crystal & space group & case & functional & remark & result \\
\hline
P substituting for Si at the coincidence interface of C54 TiSi2(001) with Si-terminated 3C-SiC(111) & - & solute density one per 0.59 nm², 3:7 coincidence cell, 10.7° rotation, SiC strained by 1.6% and 1%, cell setting with a shortest and c longest & r²SCAN & not checked against measurements; an idealized interface, with no sites tried inside the SiC & free-surface segregation energy from a substitutional site in bulk TiSi2 (negative if bound) (solute on the TiSi2 fracture surface) -0.64 eV \\
reaction Si(CH₃)₃(OSiH₃) + H₃PO₄ → Si(CH₃)₃(OP(O)(OH)₂) + SiH₃(OH) in aqueous solution & - & in pure water, 1 M undissociated molecules, continuum solvation only & ωB97M-V/C-PCM//B3LYP-D4 & checked against only a few measurements & Gibbs energy of reaction at 25 °C 0.9 kJ/mol \\
decomposition of surface-bound N₂H₄ to surface-bound NH₂NH and H on Mo(110) with 10.7 coadsorbed F atoms per nm² & - & A = 1.12 nm² & rev-vdW-DF2 & this method missed its lab check on clean surfaces' barriers; the layer has a lower arrangement that the search missed; the layer rearranges into a higher form than its reference, and a lower one may exist & activation barrier from the adsorbed reactant 1.10 eV; reverse activation barrier from the separately adsorbed products 1.76 eV; energy of the transition state less that on the clean surface, both relative to the gas 0.08 eV \\
surface-bound N(CH₃)₂ on the mixed Al/Rh-terminated (110) plane of RhAl & - & A = 1.01 nm² & RPBE//rev-vdW-DF2 & not checked against measurements & mean formation energy per adsorbate (1.0 per nm², against CH4(g), NH3(g) and H2(g)) 2.56 eV; mean formation energy per adsorbate (2.0 per nm², against CH4(g), NH3(g) and H2(g)) 2.54 eV; mean formation energy per adsorbate (3.0 per nm², against CH4(g), NH3(g) and H2(g)) 2.62 eV; mean formation energy per adsorbate (4.0 per nm², against CH4(g), NH3(g) and H2(g)) 2.64 eV; mean formation energy per adsorbate (4.9 per nm², against CH4(g), NH3(g) and H2(g)) 3.02 eV; mean formation energy per adsorbate (5.9 per nm², against CH4(g), NH3(g) and H2(g)) 3.49 eV \\
gas-phase dissociative electron attachment e⁻ + Cu(acac)(NCMe) → Cu(NCMe) + acac⁻ & - & NCMe: acetonitrile, acac: acetylacetonato & r2SCAN-D4//ωB97X-D3(BJ) & not checked against measurements & thermochemical threshold energy at 0 K 1.57 eV \\
formation of [Co(C₄H₄O₆)(H₂O)₄]⁺ from [Co(H₂O)₆]³⁺ and C₄H₄O₆²⁻ in aqueous solution with release of 2 H₂O & - & ligand, in any protonation state: L-tartrate & ωB97M-V/SMD//B3LYP-D4 with no outer waters & this method missed its lab check; the method's mean absolute error on like measurements is 8.1 log units & log10 of the binding constant at 25 °C 27.4; standard Gibbs energy of reaction at 25 °C -156.6 kJ/mol \\
methylated a-SiO₂ slab modeling SiOCH, bearing 2.8 Si-CH₃ groups and 1.4 OH groups per nm² & - & reaction O-H* + BuCN → O-(BuCN·H)* (BuCN = pentanenitrile), supercell area of 1.45 nm² & r2SCAN+rVV10 & one patch of a glass that a learned potential made; the slab may have a lower form & H-N distance at the transition state (a bond that the reaction forms) 1.08 Å; C-O distance at the transition state (a bond that the reaction forms) 2.19 Å; O-H distance at the transition state (a bond that the reaction breaks) 1.67 Å; lower bound on the transition state's imaginary frequency 698 cm-1; zero-point correction to the transition-state energy (relative to the separated reactants) -0.04 eV \\
a-InGaZnO (In:Ga:Zn = 1:3:6) & - & Zn atom (neighbours O at 1.86, 1.87 and 1.92 Å; nearest metal Zn at 2.96 Å; 2.77 Å from the defect) at interstitial H (charge +1; as a hydroxyl; nearest metals Zn at 2.4 Å, Ga at 2.5 Å, Zn at 2.6 Å, Zn at 2.8 Å and Zn at 2.9 Å) & HSE06 ΔSCF on r2SCAN geometries & not checked against measurements; a learned potential made the glass; without the cell's charged background, about 0.2 eV higher per unit of positive charge & core-level Zn 2p binding-energy shift (relative to its element's mean in the defect-free film) 0.53 eV \\
bixbyite In₂O₃ & #206 & B interstitial, +3 charge state, 1 × 10²⁰ defects per cm³, at 300 K within the relaxation time approximation, excluding scattering by free carriers & HSE06 (partly with r2SCAN force constants) + T-matrix and Boltzmann transport & the same calculation in r2SCAN missed its lab check on dopants that give free carriers; the defect's scattering is probably a little low & phonon frequency (below which 50% of the heat is carried) 1.2 THz; phonon mean free path (below which 50% of the heat is carried) 170 nm \\
InAs:Si (F-43m, N_Si = 5.6×10²⁰ cm⁻³, 3.12% of In sites) & - & ordered doping with neutral centers, lattice parameters constrained to undoped r2SCAN+rVV10 values, excluding spin-orbit coupling & HSE06 on r2SCAN geometries & not checked against measurements & dopant scattering potential for electrons (rms matrix element times cell volume, between states 0.90 Å⁻¹ apart and 1.27 eV from the band edge) 200 eV Å³ \\
wurtzite AlN with Ca on 8.33% of the cation sites and Si on 8.33% of the cation sites & - & (0001) film at -1% biaxial strain, one quasi-random Al40Ca4Si4N48 cell & GGA-PBEsol & not checked against measurements & longitudinal sound speed along c at open circuit 10.36 km/s \\
gaseous Htriaz & - & name: 1,3-diisopropyltriazene & ωB97X-D3(BJ) & - & shortest C-H bond length 1.100 Å; longest C-H bond length 1.105 Å; C-C bond length 1.527 Å; shortest C-N bond length 1.462 Å; longest C-N bond length 1.471 Å; shortest N-N bond length 1.239 Å \\
SiO2 on the polar faces of GaN & - & O atom (bonded to 2 Si at 1.60 to 1.61 Å with an angle of 162°; 6.0 Å into the amorphous SiO2 from the interface at the N face (000-1) of GaN) in a stack & r2SCAN ΔSCF on HSE06 geometries & atoms' shifts narrowly missed their lab check; one small model of the interface & core-level O 1s binding-energy shift (relative to the mean line inside the amorphous SiO2) -0.03 eV \\
amorphous In-Ga-Zn oxide (In:Ga:Zn = 3:1:2) & - & O atom (bonded to 3 In and 1 Zn; 3.33 Å from the defect) at an O vacancy (charge 0; the missing O was bonded to 3 In and 1 Zn; nearest metals Zn at 1.6 Å, In at 1.9 Å, In at 2.5 Å, In at 2.9 Å and In at 3.1 Å) & r²SCAN & not checked against measurements; a learned potential made the glass; it may ionize in a larger cell; with the core hole its sign may differ & initial-state O 1s binding-energy shift (relative to its element's mean in the defect-free film) 0.07 eV; initial-state O 1s binding-energy shift (relative to the same atom without the defect) 0.33 eV \\
amorphous Si₃N₄ (4.3 NH₂ and 4.3 NH per nm²) with MoOF₄ chemisorbed at a surface N-H site as N-MoOF₃* after loss of HF & - & reaction MoOF3* + H2 → MoHOF2* + HF, supercell area of 1.16 nm² & rev-vdW-DF2//r2SCAN+rVV10 & not checked against measurements; an unconfirmed saddle; its edge-sharing tetrahedra may be unusually reactive; one patch of a glass that a learned potential made; the slab has a lower form & activation barrier (from the adsorbed state) 1.47 eV; transition-state energy (relative to the separated reactants) 1.39 eV \\
amorphous GaZnO_x (Ga/Zn = 5/1) & - & O atom (bonded to 4 Ga; 3.13 Å from the defect) at interstitial H (charge +1; as a hydroxyl; nearest metals Ga at 2.5 Å, Zn at 2.6 Å, Ga at 2.8 Å, Ga at 3.4 Å and Zn at 3.5 Å) & r²SCAN & not checked against measurements; a learned potential made the glass; includes a lasting rearrangement of the glass; without the cell's charged background, about 0.2 eV higher per unit of positive charge; with the core hole its sign may differ & initial-state O 1s binding-energy shift (relative to its element's mean in the defect-free film) 0.23 eV; initial-state O 1s binding-energy shift (relative to the same atom without the defect) 0.03 eV \\